{"formula": "K4Ag2SbBi", "sg": "Amm2", "case": "neutral Sb vacancy, 32-atom cell", "xc": "DFT-r2SCAN", "average outward movement of the atoms coordinating the defect site [angstrom]": -0.090, "maximum atomic displacement in the host lattice [angstrom]": 0.187}
{"formula": "NbW", "sg": "P4/nmm", "xc": "DFT-HSE06", "mean density of states in a window of roughly ±0.2 eV centred on E_F [states/eV per atom]": 0.546}
{"formula": "Cu5Mg (100)", "sg": "C2/m", "case": "t_film = 11.6 Å", "xc": "SG4", "work function φ [eV]": 4.25}
{"formula": "AlZn2Ba", "sg": "R3m", "xc": "DFT-r2SCAN", "atomic volume [Å^3/atom]": 25.2}
{"formula": "YPd2Ge2", "sg": "I4/mmm", "case": "(100) surface, 6.3 Å film", "xc": "r²SCAN+SOC", "surface energy [J/m²]": 1.45}
{"formula": "CuY5Te4", "sg": "I4/m", "xc": "DFT-PBEsol", "single-crystal elastic constant C33 [GPa]": 169.5, "single-crystal elastic constant C44 [GPa]": 21.12, "ν (Hill average)": 0.275, "longitudinal wave speed c_L in a polycrystal [km/s]": 4.221, "transverse elastic wave velocity in the polycrystal [km/s]": 2.351, "Debye temperature derived from elastic moduli [K]": 259.5}
{"formula": "PdPt5Ge2Si (010)", "sg": "Amm2", "case": "t_film = 5.7 Å", "xc": "DFT-PBEsol", "work function φ [eV]": 5.11}
{"formula": "Li2BF5", "sg": "Fddd", "case": "silicon-for-boron substitution, site fraction 1/4", "xc": "DFT-HSE06", "theoretical largest gap near E_F [eV]": 3.572, "theoretical energy gap between occupied and unoccupied states [eV]": 3.443, "net spin magnetisation per cell [μB]": 1, "maximum local spin moment [μB]": 0.299}
{"formula": "V8SeS3", "sg": "I4mm", "xc": "MS-PBEl", "remark": "doubtful: it includes the strain energy of another functional's geometry", "energy of mixing ΔE_mix (reference states: V2Se and V2S, both in space group P4/nmm) [meV atom⁻¹]": -0.986}
{"formula": "CdGaAsS", "sg": "R3m", "case": "(11-20) surface, 8.1 Å film", "xc": "DFT-HSE06", "theoretical E_g^dir [eV]": 2.339}
{"formula": "Zn2ZrY", "sg": "Fm-3m", "xc": "DFT-r2SCAN", "E_form [eV per atom]": -0.28}
{"formula": "GaInPAs", "sg": "P2", "case": "neutral indium on the arsenic site (site 2 of 2), 24-atom simulation cell, with respect to the elemental phases", "xc": "r²SCAN+D4", "remark": "doubtful", "defect formation energy [eV]": 2.33}
{"formula": "Ti4Co", "sg": "I4/m", "case": "(100) surface, 7.0 Å film", "xc": "DFT-r2SCAN", "surface energy [J/m²]": 2.14}
{"formula": "In3ScY2Se6", "sg": "C2/m", "xc": "r²SCAN+rVV10", "theoretical E_g^dir [eV]": 1.179}
{"formula": "Al4Ga2N3As3", "sg": "P3m1", "case": "silicon-for-arsenic substitution (next to 1 Al and 3 Ga), site fraction 1/9", "xc": "r²SCAN+SOC", "mean density of states in a window of roughly ±0.4 eV centred on E_F [states/eV per atom]": 0.092}
{"formula": "Cd3S2Te", "sg": "Cm", "case": "neutral tellurium-site vacancy (site 2 of 2), supercell size: 36 atoms", "xc": "r²SCAN+D3(BJ)-ATM+SOC", "theoretical largest gap near E_F [eV]": 1.230, "theoretical energy gap between occupied and unoccupied states [eV]": 1.230}